Computed values

With HSE06 on r2SCAN geometries, we obtain for rutile GeO2 (P42/mnm) containing 2.2×10²¹ cm⁻³ substitutional W on Ge sites (6.25% site fraction) (periodic neutral doping, host r2SCAN lattice, site symmetry 2/m 2/m 2/m, without spin-orbit coupling) (remark: not checked against measurements; another form is close in energy, and other methods may prefer it) a calculated band center of the lowest spin-majority impurity band in the band gap, measured from the valence band maximum of 2.02 eV, a calculated low-energy edge of the first majority-channel impurity band in the forbidden gap, referenced to the valence band edge of 1.90 eV, a calculated majority-spin lowest impurity band in the gap, top above the valence band maximum of 2.09 eV, an occupancy of the lowest majority-spin impurity band in the band gap of 100 %, a W character of the lowest majority spin in-gap impurity band of 77 % and a localisation on the atoms neighbouring W of the lowest majority-spin in-gap impurity band of 7 %.
Calculations on a B substitutional on Si next to a P substitutional on Si in alpha-quartz silicon(IV) oxide (#154) (spin-polarized, total moment 1 μB at charge state -1 and 0 μB at charge state -2, not the lowest-energy structure but a metastable one at charge state -1) with r2SCAN meta-GGA (remark: one charge is never the lowest (negative U); the pair isn't bound at some charges; this method missed its lab check) yield a (−/2−) charge transition level above the VBM of 5.02 eV and a (−/2−) charge transition level below the CBM of 1.59 eV.
With RPBE//r2SCAN+rVV10, we obtain for the ligand transfer F* + TiCl4 → Cl* + TiFCl3, which hands Cl to a top Ga atom (originally bonded to 6 F) on GaF3(01-12) (6-fold coordinated site) (periodic surface cell, 2.01 nm² in area) (remark: r2SCAN+rVV10 missed its lab check on barriers; a higher saddle may lie on the way; a more strongly bound state lies off this path; the saddle covers only part of the step; the saddle may be that of another motion) an overall energy barrier, desorption included (largest energy rise from any state to any later state) of 0.65 eV.
Calculations on the recoil ejection of SiO2 from the surface of Si0.5Ge0.5(100)-(2×1), with one H on each dimer atom, then modified (added O: 3.3 per nm²) (kick along the outward normal to the group SiO2 as a whole with ligands that it shared with its neighbours, which has 1 Si-Ge, 1 Si-O and 2 O-Si bonds to the surface and whose Si lies 2.69 Å below the highest atom, 1.22 nm² cell at 0 K) with PBEsol on r2SCAN geometries (remark: not checked against measurements) yield a single-point removal energy of neutral SiO2 with no geometry optimization of 12.77 eV.
With RPBE//r2SCAN+rVV10, we obtain for the reaction O-H* + Ti(OiPr)4 → O-Ti(OiPr)3* + iPrOH (first ligand exchange) on amorphous Ta2O5 with 4.7 OH per nm² (1.27 nm² cell) (remark: r2SCAN+rVV10 missed its lab check on barriers; one patch of a glass that a learned potential made; the path ends above the lowest product, and the step's own rise may be far lower) an overall activation energy, largest rise from any state to a later one, with desorption included of 0.69 eV.
Calculations on the reactant complex of the gas-phase ligand exchange TaBr5 + Al(N(CH3)2)3 → Ta(N(CH3)2)Br4 + Al(N(CH3)2)2Br (singlet) with ωB97X-D3(BJ) yield a d(Ta–Br) for the bond broken by the reaction of 2.51 Å, a Mayer bond order (MBO) of the Ta–Br bond cleaved during the reaction of 0.99, a d(Al–N) for the bond broken by the reaction of 1.82 Å, a Mayer bond order (MBO) of the Al–N bond cleaved during the reaction of 0.98, a r(Ta–N) for the bond made in the reaction of 4.00 Å and a Mayer bond order for the tantalum–nitrogen bond established in the course of the reaction of 0.05.
With GGA-PBEsol, we obtain for Zn-W co-doped wurtzite GaN with 12.5% Zn and 4.17% W on the cation sites (zero stress, single Ga40Zn6W2N48 SQS, homogeneous polarization switching via the nonpolar h-BN-like phase) (remark: not checked against measurements) an energy barrier to polarisation reversal, ΔEb of 348.8 meV per formula unit, an E_reversed − E_initial (dopants fixed in place) of 4.3 meV per formula unit and a ½ΔP on switching, c-axis component of 131.5 μC cm⁻².
With r2SCAN meta-GGA, we obtain for a N vacancy at the perfect screw dislocation in the basal plane of AlN (aluminium nitride) (#186) (Burgers vector 1/3⟨11-20⟩, line along ⟨11-20⟩, core structure: shuffle set, in the middle of a six-membered ring, one defect per 12.4 Å of line) (remark: not checked against measurements) a +3/+1 charge-state transition energy at the dislocation core, referenced to the bulk valence band edge of 1.09 eV, a +1/0 charge-state transition energy at the dislocation core, referenced to the bulk valence band edge of 2.84 eV, a 0/-1 charge-state transition energy at the dislocation core, referenced to the bulk valence band edge of 3.24 eV, a -1/-2 charge-state transition energy at the dislocation core, referenced to the bulk valence band edge of 4.47 eV, a bulk defect level (+3/+2) above Ev of 0.25 eV and a bulk defect level (+2/+1) above Ev of 0.46 eV.
With ωB97M-V/C-PCM//B3LYP-D4, we obtain for Al–N bond cleavage in Al(OH)F(H2O)-NHAl(OH)2(H2O) (a cluster model of AlN) by HF2⁻ in aqueous solution (3 additional explicit water molecules, 1 M etchant, pathway in which the metal first binds the incoming group) (remark: this method missed its lab check; the change with temperature is unreliable; rough, as its top isn't a saddle; the metal has fewer neighbors than in many solids, so may react far more easily than its film; the metal may hold too few waters; ωB97M-V's barriers on metals are below measured ones; forms with a further bridge, which can be much lower, were left out) a lg(k/s⁻¹) per bond from Eyring theory at 80 °C and c(etchant) = 1 mol/L of 5.7.
With PBE0-D3(BJ)/SMD//B3LYP-D4, we obtain for Si–O bond scission by water in the low-k SiOCH cluster model Si(CH3)(OH)2–OSiH3 under aqueous conditions (no additional explicit waters, 1 M etchant, associative pathway) (remark: this method missed its lab check) an activation free energy at 25 °C (largest rise from the reactants or any earlier minimum) of 148.3 kJ mol⁻¹ and a log10 of the Eyring rate constant per bond (s⁻¹) in pure water at 25 °C of -13.2.
With DD-PBE0 on HSE06 geometries, we obtain for substitutional Pt next to substitutional S in elemental silicon-I (charge 0, spin 1, about C3v symmetry, nucleus: Si with 4 Si at 2.35 to 2.36 Å, 6.05 Å from the atom with the most spin, mean of 3 alike) (remark: the ground state is unsure; sensitive to the k-mesh; rough, as it's sensitive to the k-mesh; the isotropic part lacks core polarization) a ²⁹Si isotropic hyperfine coupling constant of -4.56 MHz and a ²⁹Si anisotropic hyperfine parameter b (with A∥ = a + 2b) of -0.93 MHz.
With ωB97M-V/SMD//B3LYP-D4, we obtain for the Si–N bond-breaking reaction between HF2⁻ and a cluster mimicking silicon nitride (Si(NH2)3-NH2) under aqueous conditions (+1 explicit H2O, [etchant] = 1 M, associative route) (remark: this method missed its lab check; the change with temperature is unreliable; with so few waters the barrier may be far off; ωB97M-V's Si-N barriers are far below those from measured etch rates) an activation free energy at 80 °C (largest rise from the reactants or any earlier minimum) of 66.1 kJ mol⁻¹ and a lg(k/s⁻¹) per bond from Eyring theory at 80 °C and c(etchant) = 1 mol/L of 3.1.
Calculations on the elementary step CH3CH2CH2* + * → CH3CH2CH* + H* on Ni2Al3(10-11) with Al termination with r2SCAN+rVV10//rev-vdW-DF2 (remark: the same calculation in rev-vdW-DF2 missed its lab check) yield an activation barrier relative to the adsorbed reactant of 1.48 eV.
With rev-vdW-DF2, we obtain for the band of the symmetric Ir-O stretch of OH bonded to two Ir (one mode per cell) at the reacting site after the step RuCp2 → C10H9Ru* + H* (RuCp2 dissociates at a C-H bond of a ring) on iridium(111) carrying a quarter monolayer of oxygen in fcc hollows, (2×2) (computational cell 1.0 nm² in area) (remark: not checked against measurements; the product may have lower forms) an infrared band strength per cell for out-of-plane polarisation of 3.5 km/mol.
Calculations on the reaction BCl3 → BCl2* + Cl* (dissociative adsorption) on clean (0001) surface of the α polymorph of Al2O3 (slab model with a 1.37 nm² lateral cell) with ωB97M-V//r2SCAN+rVV10 (remark: not checked against measurements) yield an adsorption energy before reaction (negative if bound) of -2.09 eV.
Calculations on an O atom (neighbours Zn at 1.92 Å (which has 4 O), Zn at 1.96 Å (4 O), Zn at 2.08 Å (3 O), In at 2.16 Å (6 O); 2.92 Å from the defect) at an O vacancy holding one H (charge -1; as H on metal; the missing O was bonded to 1 In, 1 Ga and 2 Zn; nearest metals Ga at 1.5 Å, Zn at 1.9 Å, In at 2.0 Å, Zn at 2.7 Å and Zn at 2.8 Å) in amorphous InGaZnO_x (In/Ga/Zn molar ratio 5/1/6) with HSE06 ΔSCF on r2SCAN geometries (remark: not checked against measurements; a learned potential made the glass; it may ionize in a larger cell; metals trap two of the electrons, and in HSE06 such forms are almost never as stable as charge +1; without the cell's charged background, about 0.2 eV higher per unit of positive charge) yield a core-electron binding energy shift ΔCEBE of O 1s from the O mean in the defect-free film of 0.36 eV.
With r2SCAN meta-GGA, we obtain for an ordered substitutional alloy with Ta occupying 1/16 of the W sites in W (wolfram) (#229) (neutral W15Ta supercell, space group Pm-3m, uniaxial tension along [100], transverse stresses relaxed) a volume change at 15% tensile strain of 5.3 %, a volume change at 17.5% tensile strain of 5.7 %, a volume change at 18.8% tensile strain of 5.8 % and a volume change at 20% tensile strain of 5.8 %.
Calculations on the conversion of adsorbed N2H4 to adsorbed NH2NH plus adsorbed hydrogen on Ru(10-15) covered beforehand by 2.2 TMM per nm² (1.35 nm² cell, tmm: trimethylenemethane) with harmonic transition-state theory on rev-vdW-DF2 (remark: this method missed its lab check on clean surfaces' barriers; the layer has a lower arrangement that the search missed; counts from the reactant's rearranged layer; the search may have missed a lower arrangement of the layer; any barrier to entering the layer is left out) yield a log₁₀ of the reaction probability per gas-surface collision at 300 °C, without blocking by the layer of 0.0.
Calculations on a Si atom (bonded to 4 O at 1.59 to 1.66 Å; 5.0 Å into the amorphous SiO2 from the electrode's outer plane) in a stack of pair of Pt(111) electrodes separated by amorphous SiO2 with r2SCAN meta-GGA (remark: one small model of the interface; the stack has a lower, rebuilt form) yield a topological (Bader) charge of Si in the ground state of 3.33 e and an electron accumulation on the atom upon its core ionization, counted over bands within approx. 1 eV of the Fermi level of 0.00.
With DD-PBE0 on HSE06 geometries, we obtain for a Ta substitutional on Hf next to a Zr substitutional on Hf in baddeleyite-type hafnium(IV) oxide (charge -1, spin 1, about C1 symmetry, nucleus: Hf with 7 O at 2.06 to 2.25 Å, 3.39 Å from the atom with the most spin) a Voronoi atomic spin population ρ of 0.013 electrons.
Calculations on a Cu substitutional on Mg in MgO (magnesium monoxide) (#225) (charge +1, spin 1, about Oh symmetry, nucleus: Mg with 6 O at 2.08 to 2.11 Å, 2.98 Å from the atom with the most spin, mean of 12 alike) with r2SCAN on HSE06 geometries (remark: the sign means little, as η is near 1) yield a ²⁵Mg NQCC of -1.00 MHz.
With RPBE//rev-vdW-DF2, we obtain for the reaction chd* → cyclo[CH2CHCHCHCHCH]* + H* on Mo(110) precovered with 2.3 acac per nm² (1.75 nm² cell, acac: acetylacetonate, chd: 1,3-cyclohexadiene) (remark: the layer has a lower arrangement that the search missed; any barrier to entering the layer is left out) an ETS − E(gas-phase reactant) of 1.27 eV.
With TASK on r2SCAN+rVV10 geometries, we obtain for a shorted capacitor of wurtzite Al0.67Sc0.33N (0001) between Ti-ended TiN(111) electrodes (8 cation planes thick, ordered alloy with zigzag chains of the rarer cation, rock-salt TiN strained to fit the film, abrupt single-domain model, with 1/3 N removed and 1/3 O added for each outermost cation at its top interface, polarized toward the top interface) (remark: the same calculation in HSE06 missed its lab check; the electrode is strained by up to 5.6%) an n-type Schottky barrier with polarisation pointing away from the interface of 0.87 eV, a Schottky barrier for electrons ΦBn (P toward the contact) of 1.01 eV, a p-type Schottky barrier with polarisation pointing away from the interface of 3.08 eV and a depth of the valence-band maximum below the electrode Fermi level (P toward the interface) of 2.94 eV.
With optB88-vdW//rev-vdW-DF2, we obtain for the reaction Hf(NH)Cl4* → Hf(HCl)NCl3* on Hf/N-terminated HfN(100) (remark: this method puts whole depositions too far uphill) a ΔE_rxn (species adsorbed separately) of 2.33 eV.
With HSE06 hybrid DFT, we obtain for a Te substitutional on As next to an In vacancy in CuAu-type In0.5Ga0.5As (ordered phase of the alloy, minimum-energy defect configuration at each q) (remark: not checked against measurements) a ΔV_rel (q = -2, EF = EV) of -15.4 Å3, a relaxation volume ΔV_rel of the -2 charge state, Fermi energy at the conduction band edge of -48.7 Å3, a change in formation energy per unit tensile biaxial strain in the (001) plane for charge state -2 with the Fermi level at the valence band maximum of 154 meV/%, a lower limit over orientations of the formation energy vs. tensile strain slope, [100] uniaxial stress in the tetragonal setting, charge -2, Fermi energy at the valence band edge of 69 meV/% and a max. dE_f/dε over orientations (uniaxial stress ∥ [100], tetragonal cell, tensile ε > 0, q = -2, EF = E_VBM) of 82 meV/%.
With r2SCAN with a full core hole, we obtain for an O atom (neighbours Ga at 1.85 Å (which has 4 O), Ga at 1.88 Å (5 O), Ga at 1.93 Å (4 O); 2.61 Å from the defect) at an O vacancy (charge 0; the missing O was bonded to 2 Ga and 1 Zn; nearest metals Ga at 1.4 Å, Zn at 1.7 Å, Ga at 1.8 Å, Zn at 3.3 Å and Ga at 3.5 Å) in Ga-Zn-O in the amorphous phase (Ga:Zn at. ratio 2:1) (1 eV line broadening, absolute energy scale set by the measured peak of ZnO) (remark: such values missed their lab check; a learned potential made the glass) an O K-edge absorption onset at a cross section of 0.25 Mb of 532.48 eV, an O K-edge XAS centroid (528–548 eV) of 538.99 eV, an O K-edge XAS peak position (1st of 3 peaks) of 534.7 eV, an O K-edge absorption peak energy (2nd of 3 peaks) of 537.0 eV and an O K-edge absorption peak energy (3rd of 3 peaks) of 541.5 eV.
With G0W0@ωB97X-D3(BJ)//ωB97X-D3(BJ), we obtain for gaseous CH2CN (name: cyanomethyl radical) (remark: not checked against measurements) an ionization energy of occupied level 1, counted from the highest, degenerate levels grouped of 10.4 eV, an ionization energy of occupied level 2, counted from the highest, degenerate levels grouped of 12.8 eV, an ionization energy of occupied level 3, counted from the highest, degenerate levels grouped of 13.1 eV, an ionization energy of occupied level 4, counted from the highest, degenerate levels grouped of 13.5 eV, an ionization energy of occupied level 5, counted from the highest, degenerate levels grouped of 13.9 eV and an ionization energy of occupied level 6, counted from the highest, degenerate levels grouped of 14.2 eV.
Calculations on an Ag substitutional on Ti in antiferrodistortive strontium titanium trioxide (charge -1, spin 1, about C1 symmetry, nucleus: Ti with 6 O at 1.88 to 2.04 Å, 3.94 Å from the atom with the most spin) with HSE06 hybrid DFT (remark: hardly checked against measurements for such a metal; some of the distortion may be the host's own) yield a smallest-magnitude principal value of the ⁴⁷Ti hyperfine tensor of -4.06 MHz, a ⁴⁷Ti principal hyperfine coupling constant (intermediate in magnitude) of -4.09 MHz, a principal titanium-47 hyperfine parameter of greatest magnitude of -7.50 MHz and an a_iso^core(⁴⁷Ti) of 0.48 MHz.
Calculations on Ti_i in amorphous Si4O5N2 (charge +2, Fermi level at the gap centre, ⟨lowest-energy site⟩ averaged over the simulation cells) with DD-PBE0 on r2SCAN geometries (remark: not checked against measurements; a learned potential made the glass; charge or spin leaves the guest in some cells; an electronic state is unsure) yield a solution energy relative to an isolated Ti atom of -3.30 eV.
Calculations on the W interstitial in ζ-diniobium pentoxide (optimal growth conditions for doping, W at -0.05 eV on a chemical-potential scale where the pure element is 0) with r2SCAN with HSE06 band edges (remark: a lower state may be missing; an unsure finite-size correction; the guest may have taken a host atom's site; not checked against measurements) yield a defect formation energy ΔHD,q (q = +6, EF = EV) of -17.42 eV and a defect formation enthalpy with the Fermi energy at midgap of -5.24 eV.
Calculations on H at the coherent Cu(111)–2 ML h-BN interface (solute coverage 1 atom per 0.66 nm², 1:1 coincidence cell, 0° rotation, BN strained 0.7% and 0.7%) with RPBE+D4 (remark: the same calculation in r2SCAN missed its lab check; an idealized interface, with no sites tried inside the BN; includes a transfer of charge that parted faces wouldn't have) yield a ΔW_sep per solute atom (Rice-Wang), solute on the BN fracture surface, negative for embrittlement of 2.10 eV.
With r2SCAN+rVV10, we obtain for the ligand transfer F* + AlCl(CH3)2 → Cl* + AlF(CH3)2, which hands Cl to a top Al atom (originally bonded to 5 F; already with 2 Cl in place of as many F) on α-AlF3(01-12) at its fivefold-coordinated site (periodic surface cell, 1.92 nm² in area) (remark: this method missed its lab check on barriers; a higher saddle may lie on the way; a lower path may exist; other bonds change too; the barrier may be largely the molecule's release from another site) a barrier height measured from the adsorbed state of 1.82 eV, a transition state energy with respect to the separated reactants of -0.43 eV and an activation energy of the reverse reaction, measured from the adsorbed products of 0.63 eV.